HSE06 on r2SCAN geometries run on amorphous InGaZnO4, O atom (bonded to 2 In and 1 Zn; 3.20 Å from the defect) at an O vacancy holding one H (charge -1; as H on metal; the missing O was bonded to 1 In, 1 Ga and 1 Zn; nearest metals In at 1.8 Å, Zn at 1.9 Å, Ga at 2.1 Å, In at 2.7 Å and In at 3.5 Å) (remark: such values missed their lab check; a learned potential made the glass; it may ionize in a larger cell; metals trap two of the electrons, and in HSE06 such forms are almost never as stable as charge +1) finished: quadrupole coupling C_Q of ¹⁷O = 5.22 MHz